Computed values

Cl at the C position in trigonal AlNbCN (space group P3m1) (1 in 9) was studied in OFR2, where its average DOS within approximately ±0.4 eV of the Fermi level equals 0.342 states/eV per atom.

a hexagonal Ni3GeSi(11-20) slab (space group P-6m2) (11.4 Å film) was studied in r2SCAN+rVV10, where its electron work function equals 5.0 eV.

S at the Se position (next to 1 Hf and 2 Sn) in triclinic Hf2ZrSn2Se10 (space group P-1) (1 in 20) was studied in rVV10, where its substitution energy E_sub equals -0.4 eV.

rhombohedral Mo3PtS4Te4 (space group R3m) was studied in PET-MAD-S 1.6 (machine-learned potential), where its volume per atom equals 22 A^3/atom.

Within DFT (r2SCAN), Cu at the Ni position in monoclinic YRh2NiB (space group P2/m) (1 in 6) is found to have an average DOS within approximately ±0.4 eV of the Fermi level of 0.267 states/eV per atom.

Within WC, As at the Ge position (site 8 of 8) in triclinic ordered Sn0.25Si0.25Ge0.5 (space group P1) (1 in 16) is found to have a theoretical E_LUMO − E_HOMO of 0.000 eV.

a monoclinic BaAuBiSe3(100) slab (space group P21/m) (8.4 Å film) was studied in PET-MAD-S 1.6 (machine-learned potential), where its E_surf equals 0.4 J/m².

A neutral Ge-site vacancy (site 4 of 4) in orthorhombic Ba3Ir4Ge16 (space group Fmmm) (46-atom cell, from the pure elements) was studied in DFT (PBEsol), where its energy of formation equals 1.7 eV.

a rhombohedral La2NiZnO6(11-20) slab (space group R-3) (11.0 Å film) was studied in DFT (PBEsol), where its theoretical lowest direct bandgap equals 0.520 eV.

Within DFT (PBEsol), Cr at the Si position in wurtzite-stannite Cu2HgSiS4 (1 in 4) is found to have a net μ_spin per cell of 2 Bohr magnetons and a maximum local spin moment of 1.824 Bohr magnetons.

Within r2SCAN0, tetragonal ordered Zn2Sn0.5Ge0.5O4 (space group I-4m2) is found to have a theoretical largest energy gap near the Fermi level of 3.850 eV and a theoretical E_LUMO − E_HOMO of 3.850 eV.

Within DFT (r2SCAN), a (110) film of Sc2Au3Ag (about 12 Å thick, with Li for the outermost Ag) is found to have a theoretical VBM–CBM gap of 0.0 eV.

AuCu3-type YbIn3 was studied in DFT (r2SCAN) (remark: doubtful), where its average DOS within approximately ±0.2 eV of the Fermi level equals 0.504 states/eV per atom and its avg. Fermi velocity vF equals 6.530 10⁵ m/s.

P at the Se position in a sheet of TeSe2 (1 in 24) was studied in DFT (r2SCAN), where its theoretical largest energy gap near the Fermi level equals 1.621 eV and its theoretical E_LUMO − E_HOMO equals 0.000 eV.

The (100) surface of Mn3Ga2Al (space group Cmmm) (7.6 Å film) was studied in hybrid DFT (HSE06), where its net magnetization equals 1.9 Bohr magnetons per atom.

Within DD-r2SCANH, monoclinic Ba2LuBiO6 (space group C2/m) is found to have a theoretical largest energy gap near the Fermi level of 4.097 eV and a theoretical E_LUMO − E_HOMO of 4.097 eV.

Sn at the In position (site 2 of 2) in monoclinic YSc3In2N6 (space group Pm) (1 in 4) was studied in DFT (r2SCAN), where its substitution energy E_sub equals 1.1 eV.

tetragonal FeCo3Ga4 (space group P4/mmm) was studied in DFT (PBEsol), where its enthalpy of formation equals -0.3 eV per atom.

Within PET-OMAD-S (machine-learned potential), S at the Te position (3-fold site) in orthorhombic AgTe3I (space group Pmna) (1 in 24) is found to have a substitution energy E_sub of 0.0 eV.

Within PBEsol+D3, the (100) surface of Mg2CdZn2Se5 (space group I-4m2) (4.1 Å film) is found to have an EA of 3.3 eV.

monoclinic In3Ga4P5As2 (space group Cm) was studied in DFT (r2SCAN), where its cell length a equals 6.983 angstrom, its lattice parameter b equals 4.031 angstrom and its c-axis lattice parameter equals 23.29 angstrom.

The (11-20) surface of Sc2N (space group P63mc) (9.6 Å film) was studied in HISS, where its electron work function equals 3.3 eV.

rhombohedral Sc4Ag2ZnAl (space group R-3m) was studied in DFT (r2SCAN), where its average DOS within approximately ±0.4 eV of the Fermi level equals 0.792 states/eV per atom.

tetragonal ordered YTe0.5Se0.5 (space group P4mm) was studied in r2SCAN+SOC, where its average DOS within approximately ±0.4 eV of the Fermi level equals 0.485 states/eV per atom.

Within DFT (r2SCAN), Li at the Mg position in tetragonal MgRu2Ge2 (space group I4/mmm) (1 in 5) is found to have an average DOS within approximately ±0.4 eV of the Fermi level of 0.443 states/eV per atom.

PtAg (space group R-3m) was studied in DFT (PBEsol), where its volume per atom equals 16 A^3/atom.

a rhombohedral ordered Cd0.8Hg0.2Se(11-20) slab (space group R3m) (8.6 Å film) was studied in Stillinger-Weber (force field), where its E_surf equals 0.7 J/m².

Within rMS-RPBEl, Cl at the Te position in trigonal Hf3S3Se2Te (space group P3m1) (1 in 4) is found to have an average DOS within approximately ±0.4 eV of the Fermi level of 0.232 states/eV per atom.

A neutral Hf-site vacancy in tetragonal HfNbRh6 (space group P4/mmm) (32-atom cell) was studied in r2SCAN+SOC, where its average DOS within approximately ±0.4 eV of the Fermi level equals 0.838 states/eV per atom.

Within hybrid DFT (HSE06), orthorhombic Ti5Cu (space group Cmmm) is found to have an average DOS within approximately ±0.2 eV of the Fermi level of 0.806 states/eV per atom.

Within DFT (LDA), a freestanding sheet of rhombohedral HfZr2S3Se3 (space group R3) (3 layers) (remark: doubtful) is found to have an EA of 5.7 eV.

a monoclinic NiFe2Se4(001) slab (space group C2/m) (10.4 Å film) was studied in DFT (r2SCAN) (remark: doubtful), where its net magnetization equals 0.9 Bohr magnetons per atom.